Simulation summary

Within r²SCAN, NaTcO(PO4) [C2/c] is found to have a largest atomic moment of 1.39 μB, a magnetisation of 0.00 T and a lead of parallel spins over the best other order of -265 meV per magnetic atom.
FeCs3O3 [C2/m] was studied in r2SCAN+rVV10, where its net magnetic moment equals 0.00 μB/atom.
Within r²SCAN, Fe2TeSe3 [Pm] is found to have a bulk modulus of 115 GPa.
PaCsSe3 [Pm-3m] was studied in PBEsol, where its net magnetic moment equals 0.00 μB/atom.